Simulation summary

formula	symmetry	method	result	measured
MgIn2N2	R-3m	Boltzmann equation in r²SCAN	relative coherence contribution to the lattice thermal conductivity at 300 K (BTE, r2SCAN) 1.70 %; κL,max/κL,min at 300 K (r2SCAN, BTE) 1.07; κ_lat along the lowest-conductivity axis (T = 300 K, BTE, r²SCAN) 9.24 W/mK; average frequency-normalised phonon linewidth at 300 K (Boltzmann transport, r2SCAN) 2.78 %; average lattice thermal conductivity at 300 K (r2SCAN) 9.7 W/mK	-
Li2HgSiTe4	I-42m	Boltzmann equation in r²SCAN	relative coherence contribution to the lattice thermal conductivity at 300 K (BTE, r2SCAN) 5.13 %; κL,max/κL,min at 300 K (r2SCAN, BTE) 1.42; κ_lat along the lowest-conductivity axis (T = 300 K, BTE, r²SCAN) 1.20 W/mK; average frequency-normalised phonon linewidth at 300 K (Boltzmann transport, r2SCAN) 2.96 %; average lattice thermal conductivity at 300 K (r2SCAN) 1.5 W/mK	-
delafossite CuAlO2	R-3m	Boltzmann equation in r²SCAN	relative coherence contribution to the lattice thermal conductivity at 300 K (BTE, r2SCAN) 0.24 %; maximum-to-minimum directional phonon thermal conductivity ratio at 300 K from the r²SCAN functional 1.33; r2SCAN phonon thermal conductivity κph in the direction of poorest heat conduction at 300 K 56.25 W/mK; average frequency-normalised phonon broadening at 300 K at the r2SCAN level 1.8 %	-
ecandrewsite (ZnTiO3)	-	Boltzmann equation in r²SCAN	relative coherence contribution to the lattice thermal conductivity at 300 K (BTE, r2SCAN) 9.06 %; κL,max/κL,min at 300 K (r2SCAN, BTE) 1.22; κ_lat along the lowest-conductivity axis (T = 300 K, BTE, r²SCAN) 5.35 W/mK; average frequency-normalised phonon linewidth at 300 K (Boltzmann transport, r2SCAN) 3.19 %; average lattice thermal conductivity at 300 K (r2SCAN) 6.15 W/mK	-
AlS	P63/mmc	Boltzmann equation in r²SCAN+rVV10	relative coherence contribution to the lattice thermal conductivity at 300 K (BTE, r2SCAN) 0.15 %; κL,max/κL,min at 300 K (r2SCAN, BTE) 18.85; κ_lat along the lowest-conductivity axis (T = 300 K, BTE, r²SCAN) 3.04 W/mK; average frequency-normalised phonon linewidth at 300 K (Boltzmann transport, r2SCAN) 0.58 %; directionally averaged lattice thermal conductivity κL at 300 K from the r2SCAN phonon BTE 39.21 W/mK	-
kyanite (Al2SiO5)	P-1	Boltzmann equation in r²SCAN+rVV10	relative coherence contribution to the lattice thermal conductivity at 300 K (BTE, r2SCAN) 3.17 %; κL,max/κL,min at 300 K (r2SCAN, BTE) 1.24; κ_lat along the lowest-conductivity axis (T = 300 K, BTE, r²SCAN) 23.53 W/mK; average frequency-normalised phonon linewidth at 300 K (Boltzmann transport, r2SCAN) 0.72 %; directionally averaged lattice thermal conductivity κL at 300 K from the r2SCAN phonon BTE 25.60 W/mK; direction-averaged lattice thermal conductivity κL for 20 nm grains at 300 K from dispersion-corrected r2SCAN 6.99 W/mK	thermal conductivity 17.4 W/(m K) (kyanite, polycrystal, 298 K)
Cs2Li3GaO4	Ibam	Boltzmann equation in r²SCAN	relative coherence contribution to the lattice thermal conductivity at 300 K (BTE, r2SCAN) 14.28 %; κL,max/κL,min at 300 K (r2SCAN, BTE) 5.33; r2SCAN phonon thermal conductivity κph in the direction of poorest heat conduction at 300 K 0.84 W/mK; average frequency-normalised phonon linewidth at 300 K (Boltzmann transport, r2SCAN) 3.48 %; directionally averaged lattice thermal conductivity κL at 300 K from the r2SCAN phonon BTE 3.08 W/mK	-
orthorhombic CaTa2O6	-	Boltzmann equation in r²SCAN	relative coherence contribution to the lattice thermal conductivity at 300 K (BTE, r2SCAN) 8.76 %; κL,max/κL,min at 300 K (r2SCAN, BTE) 2.62; r2SCAN phonon thermal conductivity κph in the direction of poorest heat conduction at 300 K 3.71 W/mK; average frequency-normalised phonon linewidth at 300 K (Boltzmann transport, r2SCAN) 2.01 %; directionally averaged lattice thermal conductivity κL at 300 K from the r2SCAN phonon BTE 5.90 W/mK	-
Sr3SiO5	P4/ncc	Boltzmann equation in r²SCAN	relative coherence contribution to the lattice thermal conductivity at 300 K (BTE, r2SCAN) 28.22 %; κL,max/κL,min at 300 K (r2SCAN, BTE) 1.25; κ_lat along the lowest-conductivity axis (T = 300 K, BTE, r²SCAN) 1.54 W/mK; average frequency-normalised phonon linewidth at 300 K (Boltzmann transport, r2SCAN) 3.28 %; average lattice thermal conductivity at 300 K (r2SCAN) 1.8 W/mK	-
langasite-type Ba3Ga3TaSi2O14	-	Boltzmann equation in r²SCAN	relative coherence contribution to the lattice thermal conductivity at 300 K (BTE, r2SCAN) 12.76 %; κL,max/κL,min at 300 K (r2SCAN, BTE) 1.50; r2SCAN phonon thermal conductivity κph in the direction of poorest heat conduction at 300 K 2.52 W/mK; average frequency-normalised phonon linewidth at 300 K (Boltzmann transport, r2SCAN) 2.37 %; directionally averaged lattice thermal conductivity κL at 300 K from the r2SCAN phonon BTE 2.95 W/mK	-
alpha-Ga4GeO8	C2/m	Boltzmann equation in r²SCAN	relative coherence contribution to the lattice thermal conductivity at 300 K (BTE, r2SCAN) 2.36 %; κL,max/κL,min at 300 K (r2SCAN, BTE) 2.43; κ_lat along the lowest-conductivity axis (T = 300 K, BTE, r²SCAN) 9.30 W/mK; average frequency-normalised phonon linewidth at 300 K (Boltzmann transport, r2SCAN) 1.39 %; directionally averaged lattice thermal conductivity κL at 300 K from the r2SCAN phonon BTE 15.03 W/mK; direction-averaged κL (r2SCAN, 300 K, 20 nm grains) 5.41 W/mK	-
Cu2CdSiS4	Pmn21	Boltzmann equation in r²SCAN+rVV10	relative coherence contribution to the lattice thermal conductivity at 300 K (BTE, r2SCAN) 3.44 %; r2SCAN+rVV10 anisotropy ratio (max/min) of the lattice thermal conductivity at 300 K 1.31; lattice thermal conductivity along the least conductive direction at 300 K (dispersion-corrected r2SCAN) 3.24 W/mK; mean relative phonon linewidth at 300 K (dispersion-corrected r2SCAN) 2.7 %; directionally averaged lattice thermal conductivity κL at 300 K from the r2SCAN phonon BTE 3.90 W/mK	-